Calculated properties

Q: What does HSE06 give for rhombohedral TlAgPb₂Cl₆ in R3, rhombohedral?
A: The computed direct gap E_g^dir is 4.22 eV, the computed electronic band gap E_g with SOC included is 3.16 eV and the computed smallest direct gap including spin–orbit coupling (SOC) is 3.21 eV.

Task: estimate the r²SCAN+rVV10 result for TbBiBr6 in C2.
Answer: main component V_zz of the EFG tensor at Bi -0.24 ×10²¹ V/m², EFG asymmetry parameter η at the Bi site 0.60, unsigned quadrupole coupling constant (QCC) of Bi 2.48 MHz and highest zero-field quadrupole resonance frequency of the Bi nuclei 0.401 MHz

Q: What does r²SCAN give for rhombohedral K₇SrY₂B₁₅O₃₀ in R32, rhombohedral?
A: The mean atoms-in-molecules (AIM) charge on K is 0.89 e, the mean atoms-in-molecules (AIM) charge on Sr is 1.68 e, the mean atoms-in-molecules (AIM) charge on Y is 2.33 e, the mean atoms-in-molecules (AIM) charge on B is 2.41 e and the mean atoms-in-molecules (AIM) charge on O is -1.63 e.

Task: estimate the r²SCAN result for orthorhombic Nb₂IrGa in Pmmm, orthorhombic.
Answer: unscreened Drude plasma energy 5.74 eV, minimum unscreened plasma energy over polarizations 5.19 eV, lowest bulk plasmon energy 19.47 eV, solar absorptance of an opaque sample 41 %, VLT (10 nm film) 20 % and spectral width of the hyperbolic regime 0.00 eV